Computed values

At the DFT-LDA level, Al₂Ga₂P₃As (Amm2) (remark: doubtful) shows an average electron effective mass of 0.26 m_e.
According to rev-vdW-DF2, germanium(II) oxide (P4/nmm) has an average electron effective mass of 0.34 m_e.
According to DFT (PBEsol), Ca₈Bi₄SO (Cmmm) has an average electron effective mass of 0.23 m_e.
According to vdW-DF-C09, WMoO6 (Pm) (remark: doubtful) has an average electron effective mass of 0.72 m_e.
At the DFT (PBEsol) level, CdZn₃O₄ (Pm) (remark: doubtful: the gap is so narrow that the bands may be inverted) shows an average electron effective mass of 0.07 m_e.
At the DFT (PBE) level, HfTiSiGeO₈ (I4̄m2) (remark: doubtful) shows an average electron effective mass of 4.87 m_e.
According to DFT (r2SCAN), Pb4S2SeTe (C2/m) (remark: doubtful) has an average electron effective mass of 0.16 m_e.
At the rev-vdW-DF2 level, a two-dimensional (2D) nanosheet of 3R-gallium(II) selenide (2-layer-thick film) shows an average electron effective mass of 0.13 m_e.
According to r²SCAN+rVV10, Al₂B₄P₅N (C222) (remark: doubtful) has an average electron effective mass of 0.35 m_e.
According to DFT (PBEsol), Mg₄SnGeSi₂O₁₂ (P1) has an average electron effective mass of 0.47 m_e.
According to DFT (PBEsol), Cs₄HfZrIBr₁₁ (Cm) (remark: doubtful) has an average electron effective mass of 1.76 m_e.
According to DFT (PBE), SiGe₃C₂O₂S₂ (P1) has an average electron effective mass of 0.44 m_e.
At the WC level, a two-dimensional (2D) nanosheet of W₂MoTe₂S₂Se₂ shows an average electron effective mass of 0.40 m_e.
At the DFT (PBE) level, LaSiGeTaO₈ (I4̄m2) (remark: doubtful) shows an average electron effective mass of 2.20 m_e.
At the DFT-LDA level, PbCdTe₂ (R3m) shows an average electron effective mass of 0.28 m_e.
According to DFT (PBE), BaScAlB2O7 (R3) has an average electron effective mass of 0.58 m_e.
At the DFT (PBEsol) level, a two-dimensional (2D) nanosheet of lead monoxide shows an average electron effective mass of 0.46 m_e.
According to DFT (PBEsol), LuScSiGeO₇ (P1) has an average electron effective mass of 0.49 m_e.
At the DFT (r2SCAN) level, Zn₃CdTe₃Se (R3m) shows an average electron effective mass of 0.11 m_e.
At the PBEsol+SOC level, a two-dimensional (2D) nanosheet of Pb₅Ge₃Se₈ shows an average electron effective mass of 0.29 m_e.
According to DFT (PBEsol), Ca₂CdC₃N₆ (C2/m) has an average electron effective mass of 0.95 m_e.
At the DFT-LDA level, Sc₃Al₂InN₆ (Cm) (remark: doubtful) shows an average electron effective mass of 0.27 m_e.
According to PBEsol+D3(BJ), CsKRb2I2Br2 (I-4m2) has an average electron effective mass of 0.35 m_e.
According to DFT-LDA, a two-dimensional (2D) nanosheet of boron nitride (P6̄m2) (3-layer-thick film) has an average electron effective mass of 0.51 m_e.
According to DFT (PBEsol), ZrSiN₂F₂ (Fdd2) has an average electron effective mass of 0.81 m_e.
According to DFT-LDA, a two-dimensional (2D) nanosheet of SnGeSe₂ (P2₁/m) (2-layer-thick film) has an average electron effective mass of 0.18 m_e.
According to DFT (PBE), Pb₂HfZrO₆ (R3m) has an average electron effective mass of 0.36 m_e.
According to DFT (PBE), Rb₈Se₃S (Pm3̄m) has an average electron effective mass of 0.32 m_e.
According to DFT (PBE), ZrHf₃O₈ (C222) has an average electron effective mass of 0.65 m_e.
At the DFT (PBE) level, Ga₂AlPAs₂ (P3m1) shows an average electron effective mass of 0.07 m_e.
At the DFT-LDA level, AsP₃Nb₄O₁₆ (P1) (remark: doubtful) shows an average electron effective mass of 0.94 m_e.
At the PBEsol+D3 level, MgZn₅O₆ (P31m) shows an average electron effective mass of 0.20 m_e.